DFT results

Formula & Symmetry & experimental value & Theory & Result \\
\hline
1T-CoTe$_{2}$ & - & CoTe2 (marcasite, Pnnm): density = 8 g/cm³ (from X-ray cell), cohesive energy = 3.1 eV per atom (atomization enthalpy at 298 K, emf cell) & r2SCAN+rVV10 & mass per unit volume 7.74 g cm⁻³; crystal binding energy relative to isolated atoms 3.50 eV per atom; density of states at the Fermi level 0.445 per eV per atom \\
MgBeMo$_{2}$N$_{4}$ & P3m1 & - & DFT-r2SCAN & mass per unit volume 6.01 g cm⁻³; crystal binding energy relative to isolated atoms 5.33 eV per atom \\
Li2Rh2Zn2B & I4/mmm & - & DFT-r2SCAN & mass per unit volume 5.45 g cm⁻³; energy relative to competing phases 181 meV per atom; crystal binding energy relative to isolated atoms 3.58 eV per atom; density of states at the Fermi level 0.25 per eV per atom \\
AuSbS$_{3}$ & P$\bar{1}$ & - & r2SCAN+rVV10 & mass per unit volume 6.10 g cm⁻³; energy relative to competing phases 112 meV per atom; crystal binding energy relative to isolated atoms 3.25 eV per atom; density of states at the Fermi level 0.02 per eV per atom \\
La$_{3}$B$_{2}$ & Pm & - & DFT-r2SCAN & mass per unit volume 5.52 g cm⁻³; crystal binding energy relative to isolated atoms 5.06 eV per atom; density of states at the Fermi level 0.86 per eV per atom \\
LaAl$_{3}$N$_{4}$ & I$\bar{4}$2m & - & DFT-r2SCAN & mass per unit volume 4.57 g cm⁻³; crystal binding energy relative to isolated atoms 5.57 eV per atom \\
CuTiSbS$_{4}$ & Imma & - & r2SCAN+rVV10 & mass per unit volume 4.35 g cm⁻³; energy relative to competing phases 22 meV per atom; crystal binding energy relative to isolated atoms 4.28 eV per atom; density of states at the Fermi level 0.14 per eV per atom \\
ZnGeSb$_{2}$ & R3m & - & r2SCAN+D4 & mass per unit volume 5.60 g cm⁻³; energy relative to competing phases 69 meV per atom; density of states at the Fermi level 0.18 per eV per atom \\
Y$_{2}$SeF$_{4}$ & R$\bar{3}$m & - & r2SCAN+rVV10 & mass per unit volume 5.58 g cm⁻³; crystal binding energy relative to isolated atoms 6.11 eV per atom \\
RbNaRuO4 & P-6c2 & - & DFT-r2SCAN & mass per unit volume 4.28 g cm⁻³; crystal binding energy relative to isolated atoms 4.18 eV per atom \\
PdHf$_{2}$O$_{5}$ & P2$_{1}$/c & - & DFT-r2SCAN & mass per unit volume 9.72 g cm⁻³; energy relative to competing phases 127 meV per atom; crystal binding energy relative to isolated atoms 6.75 eV per atom \\
Ta$_{2}$O$_{2}$N & P$\bar{6}$m2 & - & DFT-r2SCAN & mass per unit volume 10.60 g cm⁻³; energy relative to competing phases 281 meV per atom; crystal binding energy relative to isolated atoms 7.29 eV per atom; density of states at the Fermi level 0.56 per eV per atom \\
SrRh2Se4 & P-6 & - & DFT-r2SCAN & mass per unit volume 6.84 g cm⁻³; energy relative to competing phases 110 meV per atom; crystal binding energy relative to isolated atoms 4.19 eV per atom \\
Y$_{2}$Zn$_{2}$O$_{5}$ & C2/m & - & DFT-r2SCAN & mass per unit volume 5.10 g cm⁻³; energy relative to competing phases 133 meV per atom; crystal binding energy relative to isolated atoms 5.57 eV per atom \\
Pt$_{2}$ScInTe$_{5}$ & C2/m & - & r2SCAN+rVV10 & mass per unit volume 8.39 g cm⁻³; energy relative to competing phases 20 meV per atom; crystal binding energy relative to isolated atoms 4.23 eV per atom; density of states at the Fermi level 0.19 per eV per atom \\
V$_{2}$OS$_{3}$ & Pm & - & r2SCAN+rVV10 & mass per unit volume 3.84 g cm⁻³; energy relative to competing phases 52 meV per atom; crystal binding energy relative to isolated atoms 5.08 eV per atom; density of states at the Fermi level 0.16 per eV per atom \\